Computed values

tetragonal Ba2In4GeSn3 (P-4m2) / r2SCAN / density of states within about 0.4 eV of the Fermi level: 0.324 states/eV per atom
tetragonal Ir5Sn7 (I4mm), aluminum dopant on a tin site (site 2 of 3), 1 in 21 / HSE06 / density of states within about 0.4 eV of the Fermi level: 0.310 states/eV per atom
orthorhombic CaCu2O3 (Pmmn) / SG4 / density of states within about 0.4 eV of the Fermi level: 0.288 states/eV per atom
orthorhombic CaCuSi2 (Cmcm) / PBEsol / density of states within about 0.4 eV of the Fermi level: 0.301 states/eV per atom
triclinic PdCo2Sn4 (P-1) / PBEsol / density of states within about 0.4 eV of the Fermi level: 0.742 states/eV per atom
HfTaSi2C4 (P3m1), N substituting for C (next to 3 Hf and 1 Ta), 6.25% N / PBEsol / density of states within about 0.4 eV of the Fermi level: 0.248 states/eV per atom
tetragonal Cu8SnGe (P422) / rMS-RPBEl / density of states within about 0.4 eV of the Fermi level: 0.302 states/eV per atom
monoclinic TiVSi4 (C2/m) / LDA / density of states within about 0.4 eV of the Fermi level: 0.482 states/eV per atom
orthorhombic Ba2Au3CuAs4 (C222), cadmium dopant on a gold site (5-fold site), 1 in 9 / PBEsol / density of states within about 0.4 eV of the Fermi level: 0.346 states/eV per atom
rhombohedral Ti3Pd4 (R-3), cobalt dopant on a palladium site (8-fold site), 1 in 16 / PBEsol / density of states within about 0.4 eV of the Fermi level: 1.077 states/eV per atom
tetragonal CaCuO2 (P4/mmm), rhodium dopant on a copper site, 1 in 8 / vdW-DF-C09 / density of states within about 0.4 eV of the Fermi level: 0.316 states/eV per atom / spin polarisation near the Fermi level: -27.20 % / net spin moment of the cell: 1.837 μB / largest spin moment on one atom: 0.858 μB
orthorhombic TaNbSi (Fmmm), molybdenum dopant on a tantalum site, 1 in 12 / HSE06 / density of states within about 0.4 eV of the Fermi level: 0.478 states/eV per atom
CaMgAg5 (I-4m2) / HSE06 / density of states within about 0.4 eV of the Fermi level: 0.291 states/eV per atom
monoclinic Zr2B (C2/m) / PBEsol / density of states within about 0.4 eV of the Fermi level: 0.739 states/eV per atom / shear modulus (Hill average): 71.65 GPa / Young's modulus (Hill average): 181.7 GPa / Poisson's ratio (Hill average): 0.268 / longitudinal speed of sound in a polycrystal: 5.883 km/s / transverse speed of sound in a polycrystal: 3.311 km/s
rhombohedral Ca2IrRh3 (R-3m), neutral rhodium on the iridium site, 24-atom cell / optB88-vdW / density of states within about 0.4 eV of the Fermi level: 1.039 states/eV per atom
trigonal Ba3FeTa2O9 (P-3m1), neutral barium vacancy defect (site 1 of 2), 30-atom cell / r2SCAN / density of states within about 0.4 eV of the Fermi level: 0.000 states/eV per atom / net spin moment of the cell: 10 μB / largest spin moment on one atom: 4.022 μB